Crystal & Space group & Method & Result \\
\hline
Pt2NiAl & Cmmm & r2SCAN & magnitude of C_Q(Al) 2.69 MHz; highest ν_NQR(Al) 0.756 MHz \\
Y2InN & Cmcm & r2SCAN & magnitude of C_Q(N) 0.477 MHz; highest ν_NQR(N) 0.372 MHz \\
KCuCrCl6 & C2 & r²SCAN+U+rVV10 & magnitude of C_Q(Cu) 99.3 MHz; highest ν_NQR(Cu) 49.6 MHz; electric field gradient V_zz at Cr 1.66 ×10²¹ V/m²; electric field gradient asymmetry η at the chromium nucleus 0.02; magnitude of C_Q(Cr) 6.03 MHz; highest ν_NQR(Cr) 3.02 MHz \\
TaMoS4 & Cm & r²SCAN+rVV10 & magnitude of C_Q(Mo) 3.47 MHz; highest ν_NQR(Mo) 1.04 MHz \\